Task: estimate the r2SCAN result for substitutional Al on an Ni site at the coincidence interface between Pnma NiSi(010) and Ta-terminated WC-type TaN(0001) (areal solute density 1/1.42 nm⁻², commensurate 5:19 surface cells, θ = 7.4°, ε(TaN) = 3.5%, -3%) (remark: not checked against measurements; an idealized interface, with no sites tried inside the TaN; the host has moments that may be an artifact; the conductor would break within itself first).
Answer: E_seg at the TaN fracture surface vs. a bulk NiSi substitutional site (negative = bound) -1.56 eV